tetragonal Ti3Bi4O12 by r²SCAN shifted to the HSE06 gap → onset of direct absorption at 1 per μm 4.03 eV, calculated onset above band gap 1.20 eV, onset of direct absorption at 10 per μm 4.35 eV, direct absorption at 589 nm 0.00 per μm, efficiency of an ideal solar cell 0.5 μm thick by direct absorption 0.2 %
tetragonal Ni4Y2Ge3Sb in P-4m2, #115 by DFT-r2SCAN → energy of formation -0.65 eV/atom
monoclinic C4H4N2 in P21/c, #14 by r²SCAN+rVV10 → distance to the next valence band 0.19 eV
orthorhombic GaCoGe2 in Cmcm, #63 by DFT-r2SCAN → electrons per atom (filled shells, Ge 4s) 1.4, band centre from the Fermi level (filled shells, Ge 4s) -8.89 eV, electrons per atom (filled shells, Ge 4p) 2.7, band centre from the Fermi level (filled shells, Ge 4p) -4.76 eV
orthorhombic Tl2P2S6 in Immm, #71 by DFT-r2SCAN → bulk modulus 16 GPa
triclinic PuCd2HgO6 in P1, #1 by r²SCAN+U → magnetisation 0.16 T
orthorhombic AlAgSc3 in Cmcm, #63 by DFT-r2SCAN → electrons outside the atoms per formula unit 0.28
orthorhombic Zn5Pt4Ba2 in Fmmm, #69 by DFT-r2SCAN → mean Bader basin volume (Ba) 26.0 Å³, mean Bader basin volume (Pt) 25.4 Å³, mean Bader basin volume (Zn) 15.1 Å³